Computed values

Ti(CH3C(CH3)O) adsorbed on Si/Ti-terminated C54-TiSi2(131) (axes a < b < c) was studied in r2SCAN+rVV10//rev-vdW-DF2 (remark: the same calculation in rev-vdW-DF2 missed its lab check), where its formation energy referenced to solid Ti and gas-phase CH4, H2O and H2 equals 0.54 eV. A surface Zn atom (bonded to 3 O, and to O of the adsorbate; 1.3 Å below the adsorbate-free surface's top heavy atom) beside intact adsorbed hexafluoroacetylacetone (enol) on hydroxylated wurtzite ZnO(0001) (5.6 bridging OH/nm²) (coverage 0.92 per nm²) was studied in HSE06 ΔSCF on r2SCAN+rVV10 geometries (remark: its lab check passed, but had no case like this; the slab has an unscreened polarization field; the slab's own field lowers the top's lines by roughly 0.2 eV against the substrate's; a bond of the surface opens), where its XPS chemical shift of Zn 2p3/2 from the substrate component equals 0.03 eV. Within HSE06 on r2SCAN+rVV10 geometries, layered hexagonal (held flat) GaN with Ca on 16.7% of the cation sites and Zr on 16.7% of the cation sites (clamped to the wurtzite phase's (0001) plane at -2% biaxial strain, one quasi-random Ga32Ca8Zr8N48 cell) (remark: not checked against measurements) is found to have a valence-band maximum (VBM) position vs. that of the WZ film, with energies lined up at the anions of -0.13 eV and a conduction band minimum relative to that of the wurtzite film, aligned at the anions of -0.04 eV. Within RPBE on r2SCAN geometries, calcium replacing aluminum in scandium trialuminide (Pm-3m) (rich limits set by the pure elements or spontaneous vacancies, ignoring other compounds) (remark: not checked against measurements) is found to have a dissolution energy of Ca from bulk Ca (Al-rich) of 1.96 eV and a dissolution energy of Ca from bulk Ca (Sc-rich) of 1.38 eV.